RPBE run on single Ni atom adsorbed on Pt(111), no chemical reaction with the support (remark: the same calculation in r2SCAN+rVV10 missed its lab check) finished: binding energy against the free atom (positive if bound) = 3.39 eV
RPBE run on Ag/RuO₂(110) (single adatom, bare surface), no chemical reaction with the support (remark: the same calculation in r2SCAN+rVV10 missed its lab check; the slab's magnetism may be an artefact) finished: binding energy against the free atom (positive if bound) = 1.00 eV